DFT-r2SCAN run on ZnGa2GeN4 (P-42m) finished: mass density = 6.12 g/cm3, E_compound − E_competing phases = 30 meV/atom, crystal binding energy relative to isolated atoms = 4.24 eV atom⁻¹
DFT-r2SCAN run on Re2OsB6 (P63/mmc) finished: mass density = 12.81 g/cm3, E_compound − E_competing phases = -7 meV/atom, crystal binding energy relative to isolated atoms = 7.05 eV atom⁻¹, Fermi-level density of states = 0.16 per eV per atom
r2SCAN+rVV10 run on Cs₂AgSbSe₄ (Fddd) finished: mass density = 4.78 g/cm3, E_compound − E_competing phases = 26 meV/atom, crystal binding energy relative to isolated atoms = 3.05 eV atom⁻¹
r2SCAN+U run on KNaMo₂O₄ (R3̄m) finished: mass density = 5.18 g/cm3, E_compound − E_competing phases = 6 meV/atom
rev-vdW-DF2 run on Hf₂Te₃ (P6₃/mmc) finished: mass density = 9.15 g/cm3, E_compound − E_competing phases = 88 meV/atom, Fermi-level density of states = 1.00 per eV per atom
DFT-r2SCAN run on MoTc4BeSi2 (I4/mcm) finished: mass density = 8.85 g/cm3, E_compound − E_competing phases = 47 meV/atom, crystal binding energy relative to isolated atoms = 5.84 eV atom⁻¹, Fermi-level density of states = 0.89 per eV per atom
r2SCAN+U run on CsV₃O₈ (caesium trivanadate) (P2₁/m) finished: mass density = 3.88 g/cm3, E_compound − E_competing phases = -14 meV/atom
DFT-r2SCAN run on CaYAlSi2 (Pnma) finished: mass density = 3.39 g/cm3, E_compound − E_competing phases = 28 meV/atom, crystal binding energy relative to isolated atoms = 4.44 eV atom⁻¹, Fermi-level density of states = 0.25 per eV per atom